crystal; functional; remark; energy relative to the P21/c structure [meV/atom]
rutile hafnia; LAK; doubtful: it includes the strain energy of another functional's geometry; 7.48